{"formula": "strontium zirconium vanadium oxide (Sr2ZrVO6)", "sg": "P4/mmm", "xc": "LAK", "calculated band gap [eV]": 0.00}
{"formula": "copper manganese oxide (CuMnO2)", "sg": "P-1", "case": "with the lattice vectors of NaMnO2", "xc": "DFT (PBE)", "net magnetic moment [μB/atom]": 0.00}
{"formula": "ordered Hg0.5Zn0.5S", "sg": "P3m1", "case": "(0001)-plane biaxial strain: +0.8%", "xc": "Stillinger-Weber (force field)", "energy relative to the unstrained cell [meV/atom]": 1.196, "mean in-plane stress, positive in tension [GPa]": 1.065}
{"formula": "intermetallic Fe6PtPd5", "sg": "P4/mmm", "case": "uniaxial [100] strain of -1.6%", "xc": "DFT (PBE)", "volume [Å³/atom]": 13.7}
{"formula": "Nb3TiCN3", "sg": "P4/mmm", "case": "(001)-plane biaxial strain: +1%", "xc": "DFT (PBEsol)", "remark": "doubtful: the k-mesh, or the interpolation on it, may be too coarse", "density of states within about 0.2 eV of the Fermi level [states/eV per atom]": 0.494}
{"formula": "KO4Cl", "sg": "F-43m", "xc": "PBEsol+D3(BJ)", "remark": "without LO-TO splitting", "highest zone-center phonon frequency [cm-1]": 1046}
{"formula": "ordered InSe0.5S0.5", "case": "two-dimensional (2D) nanosheet, biaxial in-plane strain ε = +0.5%", "xc": "DFT (r2SCAN)", "remark": "doubtful", "electron affinity [eV]": 4.43}
{"formula": "Fe5Co2MnNi2", "sg": "P4/mmm", "case": "-2% uniaxial strain along [100]", "xc": "MEAM (force field)", "volume [Å³/atom]": 11.6}
{"formula": "Yb", "sg": "P63/mmc", "xc": "r²SCAN+D3(BJ)", "mean Fermi velocity [10⁵ m/s]": 3.341, "energy relative to the bcc structure [meV/atom]": 9.51}
{"formula": "gallium aluminum arsenide (Ga2AlAs3)", "sg": "P3m1", "case": "P3m1-type order, 17% pairs of dissimilar atoms", "xc": "DFT (PBEsol)", "calculated band gap [eV]": 0.40}
{"formula": "In4Te2SeS", "sg": "I-4m2", "case": "+4.5% biaxial strain in the (001) plane", "xc": "PBE+D3(BJ)", "density of states within about 0.2 eV of the Fermi level [states/eV per atom]": 0.401}
{"formula": "PdAs2O6", "sg": "P-31m", "case": "on the lattice of NiAs2O6", "xc": "DFT (PBEsol)", "calculated band gap [eV]": 0.00}